formula, space group, case, theory, remark, substitutional energy [eV]
In3NAs2, #156, "S_N, 1 in 4", PBE+D3, doubtful: it includes the strain energy of another functional's geometry, -2.92